First-principles data

HfCr3Zn2N2 [Cm] by MACE-MPA-0 (machine-learned potential) => bulk modulus 133 GPa
PtPd2Ag3 [P-3m1] by PBEsol => bulk modulus 168 GPa
Ag3AsSe4 [Pmn21] by PET-OMat-S (machine-learned potential) => bulk modulus 38 GPa
Rh6Al6Si2Ge [R-3] by PBEsol => bulk modulus 177 GPa
HfZrIr4 [F-43m] by HSE06 => bulk modulus 278 GPa
Co7Cu [R-3m] by PBEsol => bulk modulus 230 GPa
Cd2Hg2S2SeTe [Amm2] by PET-OMat-S (machine-learned potential) => bulk modulus 43 GPa
Y3Rh2Sn [P4/mmm] by PET-OMAD-S (machine-learned potential) => bulk modulus 86 GPa
FeCo4Ni7 [P-1] by SevenNet-0 (machine-learned potential) => bulk modulus 199 GPa
RbNaMgCdBi2 [Pmm2] by PET-MAD-S 1.6 (machine-learned potential) => bulk modulus 20 GPa
PdNi2Sn [P4/mmm] by PET-OMat-S (machine-learned potential) => bulk modulus 158 GPa
Na2BaSrB2O6 [Cm] by PBEsol => bulk modulus 73 GPa
Sc3CuCd3Si2 [P-62m] by SevenNet-l3i5 (machine-learned potential) => bulk modulus 93 GPa
Pd5SnTe2 [I4/mmm] by rVV10 => bulk modulus 55 GPa
Ga13CN [R3m] by PBEsol => bulk modulus 73 GPa
Cs2AlH5 [P4/mmm] by SevenNet-l3i5 (machine-learned potential) => bulk modulus 17 GPa
In2Ga3As3Sb2 [Cm] by PET-OMat-S (machine-learned potential) => bulk modulus 48 GPa
Sc2ZrAlSi [P4/mmm] by r²SCAN => bulk modulus 75 GPa
FeCoNi3Pt3 [C2/m] by HSE06 => bulk modulus 182 GPa
LaCuAl3 [Fmm2] by MACE-MPA-0 (machine-learned potential) => bulk modulus 79 GPa
Rh2Zn4GeSi [P-6m2] by PBEsol => bulk modulus 147 GPa
NbVCrCo [I4/mmm] by r²SCAN (remark: doubtful) => bulk modulus 173 GPa
Cs2LiAlCl6 [P-3m1] by PET-OMat-S+D3(BJ) (machine-learned potential) => bulk modulus 16 GPa
FeCo4Al5 [P4/mmm] by SevenNet-0 (machine-learned potential) => bulk modulus 188 GPa
Sc6Te2Se [C2/m] by PET-MAD-S 1.6 (machine-learned potential) => bulk modulus 69 GPa
Ni5Ge [C2/m] by PBEsol => bulk modulus 223 GPa
CdGeTeO6 [P312] by PBEsol => bulk modulus 130 GPa
Al4As3Sb [Cm] by PBEsol => bulk modulus 66 GPa
In3S4 [Fd-3m] by PBEsol => bulk modulus 62 GPa
Ti4FePd3 [P4/mmm] by PET-OMat-S (machine-learned potential) => bulk modulus 152 GPa
BaMnAl3 [Pm-3m] by PET-OMat-S (machine-learned potential) => bulk modulus 64 GPa
Ti2Zn5Si [Pbam] by PBEsol => bulk modulus 123 GPa